First-principles data

Formula, Space group, System, Method, Remark, Result
monoclinic HfO2, P21/c, "In on Hf's site next to Ta on Hf's site, charge +1, spin 1/2, about C1 symmetry, nucleus: O with 3 Hf at 2.03 to 2.16 Å, 2.74 Å from the atom with the most spin", PBEsol on HSE06 geometries, -, isotropic hyperfine interaction with the oxygen-17 nucleus -5.32 MHz; ¹⁷O dipolar hyperfine coupling T (A∥ = a_iso + 2T) -13.8 MHz; CQ(¹⁷O) -1.44 MHz; Voronoi spin population of the atom 0.089 electrons
α-quartz silicon dioxide, P3₂21, "substitutional Sn impurity at the Si site neighboring a Na interstitial, charge 0, spin 1/2, about C1 symmetry, nucleus: O with 1 Si at 1.59 Å, 1 Sn at 2.03 Å and 1 Na at 2.34 Å, 2.03 Å from the atom with the most spin", r2SCAN on HSE06 geometries, in a test radical the isotropic part was over 25% off the all-electron value, isotropic hyperfine interaction with the oxygen-17 nucleus -13.0 MHz; ¹⁷O dipolar hyperfine coupling T (A∥ = a_iso + 2T) -3.59 MHz
monoclinic ZrO2, P21/c, "Cl on O's site next to Si on Zr's site, charge 0, spin 1/2, on the O site with 3 Zr at a mean 2.09 Å, about C1 symmetry, nucleus: O with 4 Zr at 2.14 to 2.30 Å, 3.83 Å from the atom with the most spin", r2SCAN on HSE06 geometries, this charge is never the stable one; in a test radical the isotropic part was over 25% off the all-electron value, isotropic hyperfine interaction with the oxygen-17 nucleus -3.04 MHz; ¹⁷O dipolar hyperfine coupling T (A∥ = a_iso + 2T) -3.07 MHz
alpha-aluminium oxide, R-3c, "substitutional Ca impurity at the Al site neighboring a H interstitial, charge +1, spin 1/2, about C1 symmetry, nucleus: O with 4 Al at 1.87 to 2.24 Å and 1 O at 2.10 Å, with the most spin", r2SCAN on HSE06 geometries, in a test radical the isotropic part was over 25% off the all-electron value, isotropic hyperfine interaction with the oxygen-17 nucleus -85.9 MHz; ¹⁷O dipolar hyperfine coupling T (A∥ = a_iso + 2T) -82.8 MHz
HZO, Pc, "substitutional C impurity at the O site neighboring a substitutional Sc impurity at the Hf site, polar orthorhombic phase, Hf and Zr in alternate (001) planes, charge 0, spin 1/2, on the O site with 2 Hf and 1 Zr at a mean 2.11 Å, about C1 symmetry, nucleus: O with 2 Hf at 2.10 to 2.22 Å and 2 Zr at 2.12 to 2.34 Å, 4.64 Å from the atom with the most spin", DD-PBE0 on HSE06 geometries, this charge is never the stable one, isotropic hyperfine interaction with the oxygen-17 nucleus -6.30 MHz; ¹⁷O dipolar hyperfine coupling T (A∥ = a_iso + 2T) -1.40 MHz; CQ(¹⁷O) -1.31 MHz; Voronoi spin population of the atom 0.009 electrons
hexagonal La2O3, P-3m1, "Al on La's site next to interstitial O, charge +1, spin 1/2, about C1 symmetry, nucleus: O with 4 La at 2.36 to 2.41 Å and 1 O at 2.71 Å, 2.71 Å from the atom with the most spin", DD-PBE0 on HSE06 geometries, -, isotropic hyperfine interaction with the oxygen-17 nucleus -6.34 MHz; ¹⁷O dipolar hyperfine coupling T (A∥ = a_iso + 2T) -6.14 MHz; CQ(¹⁷O) -0.36 MHz; Voronoi spin population of the atom 0.034 electrons
beta-gallia, C2/m, "substitutional Re impurity at the Ga site, charge +1, spin 3/2, on the Ga site with 6 O at a mean 2.00 Å, about Cs symmetry, nucleus: O with 2 Ga at 1.85 Å and 1 Re at 2.00 Å, 2.0 Å from the atom with the most spin", HSE06, -, isotropic hyperfine interaction with the oxygen-17 nucleus -0.34 MHz; ¹⁷O dipolar hyperfine coupling T (A∥ = a_iso + 2T) -3.05 MHz; CQ(¹⁷O) 6.34 MHz; quadrupolar asymmetry parameter ηQ 0.09; Voronoi spin population of the atom 0.116 electrons; net p-electron spin within the atom's projector augmented-wave sphere 0.051 electrons